First-principles data

## AuK2P (Cmcm), Se substitutional on P, substitution level 1/8
DFT-PBEsol results
remark: doubtful
cell spin magnetic moment: 0.260 μ_B
maximum local spin moment: 0.010 μ_B

## AgCl2CoCs2I4 (C2/m)
DFT-r2SCAN results
heat of formation: -1.11 eV atom⁻¹

## GeSi8Sn3 (P3m1), neutral Si vacancy (site 3 of 8), calculated in a cell of 48 atoms
DFT-HSE06 results
remark: doubtful: the moment doesn't fit the electron count, so bands are partly filled on this k-mesh
calculated ε(lowest unoccupied) − ε(highest occupied): 0.000 eV
cell spin magnetic moment: 1.5 μ_B
maximum local spin moment: 0.268 μ_B

## Mg2Au4AgAl (R-3m), neutral Mg-on-Al antisite, 32-atom cell, from the pure elements
DFT (LDA) results
remark: doubtful: it includes the strain energy of another functional's geometry
defect formation enthalpy ΔHf: -0.30 eV

## AuMnZn2 (I-4m2), neutral Mn-on-Zn antisite defect (site 2 of 2), 32 atoms per supercell, pure elements as reference
PET-OMat-S (machine-learned potential) results
defect formation enthalpy ΔHf: 0.54 eV

## holmia (Ho2O3) (P-3m1)
PBEsol+SOC results
remark: not the ground state
maximum local spin moment: 3.724 μ_B
largest absolute orbital contribution to an atom's magnetic moment: 3.295 μ_B

## CaCu3La2 (P4/mmm), Sr substitutional on La, substitution level 1/8
rMS-RPBEl results
remark: doubtful: it includes the strain energy of another functional's geometry
substitution energy: 0.49 eV

## CoPt4, (10-11) film, about 7 Å thick ({733} on the underlying cubic axes), with Ni for the outermost Pt
DFT-HSE06 results
remark: doubtful
E_vac − EF: 4.82 eV